DFT results

formula	space group	functional	formation enthalpy [eV atom⁻¹]
Ru$_{3}$Si (ruthenium silicide)	#123	r2SCAN	-0.2